{"formula": "2H-molybdenum(IV) sulfide", "sg": "P6_3/mmc", "case": "Mo-site Sr", "xc": "r2SCAN+rVV10 with HSE06 band edges", "remark": "a lower state may be missing", "charge-state transition level (2−/−) referenced to the VBM [eV]": 0.94, "charge-state transition level (2−/−) under the CBM [eV]": 0.54}
{"formula": "beta-trisilicon tetranitride", "case": "N self-interstitial, in its lowest form at each charge", "xc": "DD-r2SCAN", "remark": "not checked against measurements", "acceptor ionization energy (−/0) [eV]": 2.70, "dε(0/-1)/dP, referenced to the VBM [meV/GPa]": -25, "linear pressure coefficient of E_CBM − ε(0/-1) [meV/GPa]": 39}
{"formula": "In-for-Mo substitution in a freestanding 2H-phase MoTe2 monolayer", "xc": "dielectric-dependent range-separated hybrid r2SCAN", "remark": "such values missed their lab check", "charge-state transition level (2−/−) referenced to the VBM [eV]": 1.67, "charge-state transition level (2−/−) under the CBM [eV]": 0.23, "ε(-1/-2) − E_vac [eV]": -3.73}
{"formula": "rhombohedral aluminum trifluoride", "case": "interstitial Mg", "xc": "DD-RSH-CAM", "remark": "a lower state may be missing; the guest may have taken a host atom's site; the host's gap may be too wide; this method missed its lab check", "charge-state transition level (0/2+) referenced to the VBM [eV]": 11.44, "charge-state transition level (0/2+) under the CBM [eV]": 4.08}
{"formula": "wurtzite cadmium(II) sulfide", "case": "Cd-site Ti", "xc": "DD-RSH-CAM", "remark": "less sure for a partly filled d or f shell; this method missed its lab check", "charge-state transition level (+/2+) referenced to the VBM [eV]": 0.82, "charge-state transition level (+/2+) under the CBM [eV]": 1.99, "charge-state transition level (0/+) referenced to the VBM [eV]": 2.15, "donor ionization energy (0/+) [eV]": 0.66}
{"formula": "ZB indium monophosphide", "case": "interstitial As", "xc": "hybrid DFT (HSE06)", "remark": "a lower state may be missing; a charge may not be stable; the guest may have taken a host atom's site; this method missed its lab check", "charge-state transition level (+/3+) referenced to the VBM [eV]": 0.27, "charge-state transition level (+/3+) under the CBM [eV]": 1.15}
{"formula": "zincblende Si0.5Ge0.5", "case": "Si-site N, an ordered alloy, net spin 1 μB at charge 0 and 0 μB at charge -1, in a metastable form at charge -1", "xc": "hybrid DFT (HSE06)", "remark": "the same atoms are lower as another defect", "acceptor ionization energy (−/0) [eV]": 0.87, "charge-state transition level (−/0) under the CBM [eV]": 0.22}
{"formula": "triclinic ordered Hf0.5Zr0.5O2", "sg": "P-1", "case": "Zr-site C, an ordered alloy", "xc": "G0W0 from r2SCAN + r2SCAN relaxation energies", "remark": "a charge may not be stable; the carriers may be the host's own; the host's gap may be too narrow; the carriers probably lie mostly on the host's atoms; not converged with the cell's size; not checked against measurements", "charge-state transition level (3+/4+) referenced to the VBM [eV]": 0.50}
{"formula": "alpha-gallium mononitride", "case": "Ga-site In neighboring a N vacancy defect, net spin 0 μB at charge +3 and 1 μB at charge +2", "xc": "DD-r2SCAN", "charge-state transition level (2+/3+) referenced to the VBM [eV]": 0.25, "charge-state transition level (2+/3+) under the CBM [eV]": 3.44}
{"formula": "substrate-free 1L 2H-WSe2 containing an intralayer O interstitial", "xc": "rev-vdW-DF2", "remark": "such values missed their lab check", "acceptor ionization energy (−/0) [eV]": 1.88, "charge-state transition level (−/0) under the CBM [eV]": -0.28, "ε(0/-1) − E_vac [eV]": -3.44}
{"formula": "ferroelectric lithium metaniobate", "case": "interstitial Cl", "xc": "DD-RSH-CAM", "remark": "a lower state may be missing; the guest may have taken a host atom's site; this method missed its lab check", "charge-state transition level (+/3+) referenced to the VBM [eV]": 2.72, "charge-state transition level (+/3+) under the CBM [eV]": 3.57, "charge-state transition level (−/+) referenced to the VBM [eV]": 3.63, "charge-state transition level (−/+) under the CBM [eV]": 2.66}
{"formula": "wurtzite beryllium monoxide", "sg": "P6_3mc", "case": "Be vacancy defect, in its lowest form at each charge", "xc": "HSEsol", "remark": "not checked against measurements", "acceptor ionization energy (−/0) [eV]": 1.76, "dε(0/-1)/dP, referenced to the VBM [meV/GPa]": 5, "linear pressure coefficient of E_CBM − ε(0/-1) [meV/GPa]": 45}
{"formula": "ZnInGaO4", "sg": "R3m", "case": "La on Ga's site", "xc": "hybrid DFT (HSE06)", "remark": "less sure for a partly filled d or f shell; the host's gap may be too narrow", "charge-state transition level (0/+) referenced to the VBM [eV]": 0.29, "donor ionization energy (0/+) [eV]": 2.75}
{"formula": "C_S in free-standing puckered monolayer SnS", "xc": "r2SCAN+rVV10 + spin-orbit coupling", "remark": "an unsure charge correction; such values missed their lab check", "charge-state transition level (+/2+) referenced to the VBM [eV]": -0.11, "charge-state transition level (+/2+) under the CBM [eV]": 1.89, "ε(+2/+1) − E_vac [eV]": -5.07, "charge-state transition level (2−/−) referenced to the VBM [eV]": 1.31, "charge-state transition level (2−/−) under the CBM [eV]": 0.48, "ε(-1/-2) − E_vac [eV]": -3.65}
{"formula": "free-standing single layer of 1T-PtSe2 with one adsorbed chlorine atom", "xc": "hybrid DFT (HSE06)", "remark": "such values missed their lab check", "charge-state transition level (0/+) referenced to the VBM [eV]": 0.63, "donor ionization energy (0/+) [eV]": 1.35, "ε(+1/0) − E_vac [eV]": -5.50, "acceptor ionization energy (−/0) [eV]": 1.16, "charge-state transition level (−/0) under the CBM [eV]": 0.82, "ε(0/-1) − E_vac [eV]": -4.97}
{"formula": "4H-carborundum", "case": "C-site Er, on the 2a site with 4 Si neighbours at a mean 1.89 Å", "xc": "G0W0 from r2SCAN + r2SCAN relaxation energies", "remark": "an unsure finite-size correction; the host's gap may be too narrow; not converged with the cell's size; not checked against measurements; 4f levels left out", "charge-state transition level (3+/4+) referenced to the VBM [eV]": 0.62, "charge-state transition level (2+/3+) referenced to the VBM [eV]": 1.31}
{"formula": "diamond cubic elemental silicon", "sg": "Fd-3m", "case": "C-vacancy complex, net spin 0 μB at charge 0 and 1 μB at charge -1", "xc": "DFT (r2SCAN)", "remark": "the spin is unsure; may be a broken-symmetry spin state; this method missed its lab check", "acceptor ionization energy (−/0) [eV]": 0.42, "charge-state transition level (−/0) under the CBM [eV]": 0.36}
{"formula": "cubic C (carbon)", "sg": "Fd-3m", "case": "Si-vacancy complex, in its lowest form at each charge", "xc": "hybrid DFT (HSE06)", "charge-state transition level (2−/−) referenced to the VBM [eV]": 2.29, "dε(-1/-2)/dP, referenced to the VBM [meV/GPa]": 1, "linear pressure coefficient of E_CBM − ε(-1/-2) [meV/GPa]": 5}
{"formula": "cubic CaF2 (calcium difluoride)", "sg": "Fm-3m", "case": "interstitial As", "xc": "G0W0 from r2SCAN + r2SCAN relaxation energies", "remark": "a lower state may be missing; an unsure finite-size correction; the carriers may be the host's own; a charge may not be stable; the host's gap may be too narrow; not converged with the cell's size; not checked against measurements", "charge-state transition level (3+/4+) referenced to the VBM [eV]": 0.79}
{"formula": "tetragonal ZrSiO4 (zirconium(IV) silicate)", "sg": "I4_1/amd", "case": "interstitial W", "xc": "hybrid DFT (HSE06)", "remark": "a lower state may be missing; spin-orbit coupling matters here, and is left out; less sure for a partly filled d or f shell; an unsure finite-size correction; the host's gap may be too narrow; this method missed its lab check", "charge-state transition level (5+/6+) referenced to the VBM [eV]": 1.38, "charge-state transition level (5+/6+) under the CBM [eV]": 5.07}
{"formula": "β-Ga2O3", "sg": "C2/m", "case": "Pt on Ga's site, on the Ga site with 6 O neighbours at a mean 2.00 Å, net spin 0 μB at charge +1 and 1 μB at charge 0", "xc": "hybrid DFT (HSE06)", "charge-state transition level (0/+) referenced to the VBM [eV]": 3.54, "donor ionization energy (0/+) [eV]": 0.67}
{"formula": "wurtzite AlN", "sg": "P63mc", "case": "Mg on Al's site next to Si on Al's site, in its lowest form at each charge", "xc": "hybrid DFT (HSE06)", "remark": "not checked against measurements", "charge-state transition level (0/+) referenced to the VBM [eV]": 0.24, "dε(+1/0)/dP, referenced to the VBM [meV/GPa]": -5, "linear pressure coefficient of E_CBM − ε(+1/0) [meV/GPa]": 48}
{"formula": "additional aluminum atom in the amorphous GeO2 matrix", "case": "mean over cells' lowest sites", "xc": "PBEsol on r2SCAN geometries", "remark": "not checked against measurements; a learned potential made the glass", "charge-state transition level (+/3+) referenced to the VBM [eV]": 0.74}
{"formula": "an extra Sb atom in amorphous Si2N2O", "case": "mean over cells' lowest sites", "xc": "PBEsol on r2SCAN geometries", "remark": "not checked against measurements; a learned potential made the glass; the guest binds to a flaw of the glass in some cells; this method may prefer other sites", "charge-state transition level (+/2+) referenced to the VBM [eV]": 0.31, "charge-state transition level (−/+) referenced to the VBM [eV]": 1.77}
{"formula": "diamond-cubic germanium", "sg": "Fd-3m", "case": "Sb–vacancy pair (E center), net spin 1 μB at charge -2 and 0 μB at charge -3", "xc": "DD-r2SCAN", "remark": "less sure for a partly filled level; depends on the cell's size", "charge-state transition level (3−/2−) referenced to the VBM [eV]": 0.54, "charge-state transition level (3−/2−) under the CBM [eV]": 0.16}
{"formula": "isolated K atom dissolved interstitially in a-C:H (H atomic fraction 36%)", "case": "mean over cells' lowest sites", "xc": "PBEsol on r2SCAN geometries", "remark": "not checked against measurements; the glass is a bond-switching model; charge or spin leaves the guest in some cells; an electronic state is unsure", "charge-state transition level (0/+) referenced to the VBM [eV]": 1.58}
{"formula": "rhombohedral Sb2Te3", "sg": "R-3m", "case": "interstitial B", "xc": "r2SCAN+rVV10 with HSE06 band edges", "remark": "an unsure finite-size correction; not converged with the cell's size; a lower state may be missing; spin-orbit coupling matters here, and is left out; a charge may not be stable; this method missed its lab check", "charge-state transition level (−/+) referenced to the VBM [eV]": 0.42, "charge-state transition level (−/+) under the CBM [eV]": 0.01}
{"formula": "additional copper atom in the amorphous Ge2As3Se5 matrix", "case": "mean over cells' lowest sites", "xc": "PBEsol on r2SCAN geometries", "remark": "not checked against measurements; a learned potential made the glass; the guest binds to a flaw of the glass in some cells; charge or spin leaves the guest in some cells; inside a band", "charge-state transition level (+/2+) referenced to the VBM [eV]": -0.33}
{"formula": "ZrO2", "sg": "P42/nmc", "case": "Hf on Zr's site", "xc": "hybrid DFT (HSE06)", "remark": "spin-orbit coupling matters here, and is left out; less sure for a partly filled d or f shell; the carriers may be the host's own; a charge may not be stable; the host's gap may be too narrow", "charge-state transition level (0/2+) referenced to the VBM [eV]": 1.40, "charge-state transition level (0/2+) under the CBM [eV]": 4.34}
{"formula": "cubic BAs", "sg": "F-43m", "case": "F on As's site", "xc": "G0W0 from r2SCAN + r2SCAN relaxation energies", "remark": "not converged with the cell's size; not checked against measurements", "charge-state transition level (0/+) referenced to the VBM [eV]": 0.59, "acceptor ionization energy (−/0) [eV]": 1.44}
{"formula": "molybdenum atom replacing zirconium in a free-standing 1T-ZrS2 monolayer", "xc": "r2SCAN+rVV10", "remark": "such values missed their lab check", "acceptor ionization energy (−/0) [eV]": 0.82, "charge-state transition level (−/0) under the CBM [eV]": 0.72, "ε(0/-1) − E_vac [eV]": -5.98}
{"formula": "extra Mo atom in porous organosilicate dielectric (SiCOH) with 2 CH3 : 3 Si", "case": "mean over cells' lowest sites", "xc": "DD-PBE0 on r2SCAN geometries", "remark": "not checked against measurements; the glass is a bond-switching model", "charge-state transition level (+/2+) referenced to the VBM [eV]": 4.84, "charge-state transition level (0/+) referenced to the VBM [eV]": 6.13}